Task: estimate the HSE result for Ni2CuAl [No. 139] (biaxially strained by +1% in the (001) plane, cell otherwise fixed).
Answer: calculated band gap 0.00 eV

Task: estimate the HSE06+D3(BJ) result for LaBr2 [No. 160] ((0001) in-plane biaxial strain of +2.4%).
Answer: calculated band gap 0.00 eV

Q: What does r2SCAN+SOC give for Tl3TeBr [No. 12]?
A: The calculated band gap is 0.53 eV.

Q: What does GGA-PBEsol give for Sr2PdPtPb6 [Amm2]?
A: The calculated band gap is 0.00 eV.

Task: estimate the DD-RSH-CAM result for Cd2HgTe3 [P-4m2].
Answer: calculated band gap 0.99 eV

Q: What does HISS give for W2TiMoTe8 [P-6m2] (-1.5% uniaxial strain along [11-20]) (remark: doubtful)?
A: The calculated band gap is 0.22 eV.

Q: What does HISS give for Nb2Ti3Ir [No. 166] (constrained to the Zr2Ti3Ir lattice)?
A: The calculated band gap is 0.00 eV.

Task: estimate the HSE result for Mg2AuAlTe4 [I-42m].
Answer: calculated band gap 2.04 eV

Task: estimate the HSE result for SnGeSi [No. 156].
Answer: calculated band gap 0.00 eV

Task: estimate the B1WC result for GaAl2As3 [No. 119].
Answer: calculated band gap 2.06 eV

Task: estimate the HSEsol result for ordered Ga0.8Al0.2As0.2P0.8 [No. 160].
Answer: calculated band gap 1.91 eV

Task: estimate the r2SCAN+D4 result for H3BOF4 [P-1] (at 6 GPa).
Answer: calculated band gap 9.41 eV

Q: What does HSE give for PdTeO3 [No. 11] (biaxially strained by +1% in the (001) plane, cell otherwise fixed)?
A: The calculated band gap is 2.15 eV.

Q: What does HSE give for BaCaBeSb2 [Cmc21] (+0.8% biaxial strain in the (100) plane)?
A: The calculated band gap is 0.69 eV.

Task: estimate the DD-r2SCANH result for MgV2O6 [No. 12] (remark: doubtful: the cells may differ in a second way, such as a distortion that only some of them made, so their differences needn't come from the stated change).
Answer: calculated band gap 5.02 eV

Task: estimate the HSE result for Al3GaSnAs2Se [Cm].
Answer: calculated band gap 1.42 eV

Task: estimate the HSE result for Y2Ag2Se3S [Cm] (at 6 GPa).
Answer: calculated band gap 2.30 eV

Q: What does AM05+SOC give for MgPt2In [I4/mmm]?
A: The calculated band gap is 0.00 eV.

Q: What does M06-SX give for NaGaI4 [No. 82]?
A: The calculated band gap is 4.26 eV.

Q: What does evGW@r2SCAN give for Cs4Sn3PbSb4 [P3m1] (-1.6% biaxial strain in the (10-10) plane)?
A: The calculated band gap is 0.33 eV.

Task: estimate the DD-r2SCANH result for LaAuO2 [No. 166] (biaxially strained by +1.5% in the (0001) plane, cell otherwise fixed).
Answer: calculated band gap 4.44 eV

Q: What does r²SCAN give for Ag3TaSSe3 [No. 160] ((0001) in-plane biaxial strain of -0.75%)?
A: The calculated band gap is 1.87 eV.

Q: What does TPSS give for ScZn3GaSe6 [No. 160]?
A: The calculated band gap is 0.00 eV.

Q: What does GGA-PBEsol give for In2S2Se [No. 71]?
A: The calculated band gap is 0.41 eV.

Task: estimate the HSE result for InGa4AlSb6 [P3m1] (-4.5% uniaxial strain along [11-20], other dimensions held).
Answer: calculated band gap 0.46 eV

Task: estimate the HSE result for Sc5Co4Ni [No. 123] (+2.4% uniaxial deformation along [100], cell otherwise fixed).
Answer: calculated band gap 0.00 eV

Task: estimate the HSE03 result for Lu2Zr2Ag [I4/mmm] (on the lattice of Sc2Zr2Ag).
Answer: calculated band gap 0.00 eV

Task: estimate the HISS result for CuAuAgIn2 [No. 156].
Answer: calculated band gap 0.00 eV

Task: estimate the r2SCAN50 result for In5NP2As2 [No. 160] ((0001) in-plane biaxial strain of -2.4%).
Answer: calculated band gap 1.30 eV

Task: estimate the AM05+SOC result for LaPdMnGe2 [No. 119] ((110) in-plane biaxial strain of +2%).
Answer: calculated band gap 0.00 eV

Q: What does rVV10 give for ordered Hf0.8Zr0.2S1.2Se0.8 [No. 156]?
A: The calculated band gap is 0.57 eV.

Q: What does HSE give for PbHg4Te5 [No. 44]?
A: The calculated band gap is 1.01 eV.